DFT results

An O atom (bonded to 1 In, 1 Ga and 1 Zn; 3.22 Å from the defect) at an O vacancy holding one H (charge -1; as H on metal; the missing O was bonded to 1 In and 2 Ga; nearest metals Ga at 1.6 Å, Ga at 1.8 Å, In at 2.3 Å, Zn at 3.2 Å and Zn at 3.2 Å) in low-density non-crystalline InGaZnO$_4$ (mass density 4.75 g/cm³) was studied in LAK on r²SCAN geometries (remark: such values missed their lab check; a learned potential made the glass; metals trap two of the electrons, and in HSE06 such forms are almost never as stable as charge +1), where its ¹⁷O quadrupole coupling constant (C_Q) equals 4.60 MHz.
the gas-phase reaction AsMe2(SiMe3) → AsMe2 + SiMe3 was studied in a collision-limit estimate on ωB97M-V//PBE0-D3(BJ) (remark: not checked against measurements), where its upper bound on log10(k∞/s⁻¹) at 200 °C equals -11.6, its upper bound on log10(k∞/s⁻¹) at 300 °C equals -6.3 and its upper bound on log10(k∞/s⁻¹) at 400 °C equals -2.6.
Within ωB97X-D3(BJ), gaseous GeF4⁺ (doublet, cation of: germanium tetrafluoride) is found to have a Hirshfeld charge on Ge of 1.00 e, a minimum Hirshfeld charge on a single F atom of -0.08 e, a highest q$_{Hirshfeld}$ among the F atoms of 0.08 e, a Hirshfeld spin population ρ$_{spin}$(Ge) of 0.00, a lowest Hirshfeld atomic spin density among the F atoms of 0.00 and a most positive spin population of an individual fluorine atom from Hirshfeld analysis of 0.51.
Within B2GP-PLYP-D3(BJ)//ωB97X-D3(BJ), the dipolar dissociation (DD) channel e⁻ + C$_2$F$_5$Cl → [CF$_3$]⁻ + [CF$_2$Cl]⁺ + e⁻ (gas phase) (parent molecule: chloropentafluoroethane) (remark: not checked against measurements) is found to have a thermodynamic threshold energy at 0 K of 10.67 eV.
Within r²SCAN+rVV10, the reaction Sn* + 4 Hacac(g) → Sn vacancy holding 4 H + Sn(acac)4(g) at a top Sn atom (originally bonded to 5 O) on pristine rutile SnO$_2$(110) (1.29 nm² supercell) (remark: this method missed its lab check on which materials etch; sensitive to the slab's thickness) is found to have an overall reaction energy per removed atom of -1.40 eV.
Within r²SCAN+rVV10//rev-vdW-DF2, SiCl$_3$N(C(CH$_3$)(NCH$_3$))(CH$_3$)* → Me-amd* + SiCl$_3$* on the Ni/Si-terminated NiSi(111) surface (Me-amd: N,N'-dimethylacetamidinate) (remark: the same calculation in rev-vdW-DF2 missed its lab check; only an estimate, as no saddle converged) is found to have a transition-state energy referenced to the vapour-phase reactant of -0.70 eV.
Within r²SCAN + Boltzmann transport with a constant mean free path, tetragonal NiZn (DFT-r2SCAN optimised crystal structure) (remark: this method missed its lab check; the bands' parts of the mean Hall coefficient nearly cancel, so unequal scattering could change even its sign; so anisotropic that a polycrystal's value can lie far from the mean) is found to have a Hall carrier density at 295 K from the absolute value of the average Hall coefficient of 35.6 ×10²² cm⁻³ and a Hall mobility μ$_H$ at 295 K per nanometer of mean free path of 0.179 cm²/(V s).
Within rev-vdW-DF2, Ti_Al in the topmost plane of θ-CuAl$_2$(001) (Al termination) is found to have a Ti z-coordinate relative to the top atoms of the clean slab (positive towards vacuum) of -0.09 angstrom, an off-site displacement of Ti of 0.74 angstrom, a shortest Ti–Al distance of 2.69 angstrom, a shortest Ti–Cu distance of 2.72 angstrom, an AIM atomic charge q_Ti of 0.86 e and a largest shift in a host atom's position of 0.90 angstrom.
Within ωB97M-V//ωB97X-D3(BJ), the gas-phase dissociation MeSO3H⁻ (in loosely held pieces) → CH2SO2OH + H⁻ (parent molecule: methanesulfonic acid) (remark: not checked against measurements) is found to have a dissociation energy D_0 of 3.80 eV.
An O atom (bonded to 3 In and 1 Zn; 2.88 Å from the defect) at an O vacancy holding one H (charge -1; as H on metal; the missing O was bonded to 3 In; nearest metals Ga at 1.6 Å, In at 2.1 Å, In at 2.1 Å, In at 2.2 Å and In at 3.9 Å) in amorphous In-Ga-Zn-O (In:Ga:Zn = 10:1:1) was studied in r2SCAN (remark: such values missed their lab check; a learned potential made the glass; it may ionize in a larger cell; metals trap two of the electrons, and in HSE06 such forms are almost never as stable as charge +1), where its ¹⁷O quadrupole coupling constant (C_Q) equals 2.75 MHz and its quadrupolar asymmetry equals 0.37.
CH$_2$N* decomposition to HCN* + H* on the Si termination of C49-TiSi$_2$(021) in the a < c < b cell setting was studied in RPBE//rev-vdW-DF2, where its forward activation barrier from the adsorbed reactant equals 0.91 eV.
Within a collision-limit estimate on PBE0-D3(BJ), the gas-phase reaction AlH2(OH) → AlH2 + OH (remark: not checked against measurements) is found to have an upper bound on log10(k∞/s⁻¹) at 200 °C of -39.6, an upper bound on log10(k∞/s⁻¹) at 300 °C of -29.7 and an upper bound on log10(k∞/s⁻¹) at 400 °C of -22.7.
the gas-phase dissociative electron attachment e⁻ + AsH2(SMe) → AsH(SMe) + H⁻ was studied in B2GP-PLYP-D3(BJ)//ωB97X-D3(BJ) (remark: not checked against measurements), where its thermodynamic threshold energy at 0 K equals 2.24 eV.
Within RPBE//r²SCAN+rVV10, the ligand transfer Cl* + H(Me2amd) → Me2amd* + HCl (Me2amd = N,N'-dimethylacetamidinate), which hands Me2amd to a top Cu atom (originally bonded to 3 Cl) on CuCl(110) (1.60 nm² cell) (remark: r2SCAN+rVV10 missed its lab check on barriers; a higher saddle may lie on the way; the whole slab distorted, so it may not be the real surface) is found to have an activation energy from the adsorbed state of 1.62 eV, an apparent activation barrier relative to the separated reactants of 1.39 eV and an energy barrier of the back reaction from an intermediate of 0.08 eV.
Within r²SCAN+rVV10, polar orthorhombic (Pca21) ZrO$_2$ with Gd on 3.12% of the cation sites and Ta on 3.12% of the cation sites (zero pressure, one Zr$_{30}$GdTaO$_{64}$ SQS) is found to have a Born effective charge Z* of Gd (average) of 4.09 e, a Born effective charge Z* of Zr (average) of 5.38 e, a Born effective charge Z* of Ta (average) of 6.31 e and a Born effective charge Z* of O (average) of -2.68 e.
The etch step (*O)3Si(CH3) + F(g) → (*O)3Si(CH2•) + HF(g) (F• taking H) on hydroxylated α-cristobalite SiO$_2$(101) surface with a single-silanol density of 4.9 OH/nm² (1.63 nm² supercell) was studied in rev-vdW-DF2//r²SCAN+rVV10 (remark: not checked against measurements), where its ΔE$_r$ from isolated reactants to desorbed products equals -1.58 eV, its reaction energy to the adsorbed products, referenced to the separated reactants, excluding desorption equals -2.14 eV and its product desorption energy equals 0.56 eV.
Within scalar-relativistic LDA, the Sc + Fe system (two neutral atoms in free space) (lowest-energy electronic solution found, head-on encounter, energy as E$_{CM}$) (remark: not checked against measurements) is found to have a minimum internuclear distance at a collision energy of 1 eV of 1.341 angstrom, a minimum internuclear distance at a collision energy of 3 eV of 1.303 angstrom, a minimum internuclear distance at a collision energy of 10 eV of 1.213 angstrom, a minimum internuclear distance at a collision energy of 30 eV of 1.074 angstrom, a minimum internuclear distance at a collision energy of 100 eV of 0.872 angstrom and a minimum internuclear distance at a collision energy of 300 eV of 0.687 angstrom.
A loss peak (mostly the Si-H stretch of SiH bonded to three Si) in the infrared difference spectrum (after less before, reacting groups only, field normal to the surface, 20 cm-1 line width) of the step SiH3* → SiH* + H2(g) (at two bonded surface atoms (Ge-SiH3 and Ge-H)) on Si(110) slab with H atoms on the remaining surface sites (1.3 nm² surface cell) was studied in r²SCAN+rVV10 (remark: the product may have lower forms), where its wave number (harmonic) equals 2157 cm⁻¹.
Within optB86b-vdW on r²SCAN geometries, Li diffusing by the vacancy mechanism in ruthenium monoaluminide (Pm$\bar{3}$m, No. 221) (substitutional on the Ru site, paired with V_Ru) (remark: the same calculation in r2SCAN missed its lab check; an upper bound) is found to have a diffusion activation energy at constant vacancy concentration of 2.01 eV.
Within r2SCAN, a Ga atom (bonded to 4 O; 3.59 Å from the defect) at an O vacancy holding one H (charge -1; as H on metal; the missing O was bonded to 1 In and 2 Zn; nearest metals Zn at 1.9 Å, Zn at 2.3 Å, Zn at 2.9 Å, In at 2.9 Å and Zn at 3.3 Å) in amorphous In-Ga-Zn-O (In:Ga:Zn = 1:1:2) (remark: not checked against measurements; a learned potential made the glass; it may ionize in a larger cell; metals trap two of the electrons, and in HSE06 such forms are almost never as stable as charge +1; includes a lasting rearrangement of the glass; without the cell's charged background, about 0.2 eV higher per unit of positive charge; with the core hole its sign may differ) is found to have an initial-state Ga 1s binding energy relative to the average for gallium in the defect-free film of -0.21 eV and a change in the atom's initial-state Ga 1s binding energy on introducing the defect of 0.03 eV.
Al(N(CH$_3$)$_2$)3F* → Al(N(CH$_3$)$_2$)3* + F* on the Al/Rh-terminated RhAl(110) surface was studied in optB88-vdW//rev-vdW-DF2 (remark: the same calculation in rev-vdW-DF2 missed its lab check), where its forward activation barrier from the adsorbed reactant equals 0.91 eV.
MoI$_3$* dissociation to MoI$_2$* + I* at the (110) surface of molybdenum was studied in optB88-vdW//rev-vdW-DF2 (remark: the same calculation in rev-vdW-DF2 missed its lab check; a bond is so stretched that an adsorbate may be little more than its pieces; the barrier may be too low, as DFT didn't follow the whole path), where its forward activation barrier from the adsorbed reactant equals 0.13 eV.
Within r2SCAN, the Al-doped Σ3 (112)[1$\bar{1}$0] symmetric tilt grain boundary of fcc Rh (Rh-site substitution, solute areal density 5.65 nm⁻²) is found to have a nearest-neighbor Al-Rh distance (shortest) of 2.50 angstrom, a shortest aluminum-aluminum distance of 2.69 angstrom, a net Bader charge of the Al solute atom of 2.15 e and a normal expansion relative to the clean grain boundary of -0.08 angstrom.
Within HSE06-D3//r²SCAN+rVV10, HfCl$_4$ on mixed F/NH-terminated β-Si$_3$N$_4$(0001), 6.0 F and 6.0 NH per nm² (associative (non-dissociative) adsorption at 0.67 nm⁻²) (remark: not checked against measurements) is found to have a ΔE$_{ads}$ (negative means binding) of -0.77 eV.